Calculated properties

## BiNbSbSe6 [P3m1, no. 156]
r2SCAN+rVV10 results
ΔHf: -0.4 eV atom⁻¹

## K3Ni4Ta3O17 [P3m1, no. 156]
r2SCAN meta-GGA results
magnetic moment: 0.0 μB per atom

## Bi2SiSe5 [P-1, no. 2]
r2SCAN+rVV10 results
ρ_calc: 6.10 g/cm³
E_hull (compound itself excluded from the hull): 13 meV per atom
atomization energy per atom: 3.38 eV atom⁻¹

## RuSiO4 [Pmma, no. 51]
r2SCAN meta-GGA results
cell volume per atom: 11 A^3/atom

## Mg2Cr3MoTe8 [R-3m]
r2SCAN+rVV10 results
ρ_calc: 5.57 g/cm³
E_hull (compound itself excluded from the hull): 67 meV per atom
atomization energy per atom: 3.44 eV atom⁻¹

## Pd2HfO6 [Pbcn, no. 60]
r2SCAN meta-GGA results
computed VBM–CBM gap: 0.9 eV

## CoSe2 (cobalt diselenide) [Pbca, no. 61], (001) surface
r2SCAN meta-GGA results
WF: 4.8 eV

## MnFeGa2Rh4O12 [Pmm2, no. 25]
r2SCAN+U results
shear modulus of elasticity: 90 GPa
elastic modulus (E): 237 GPa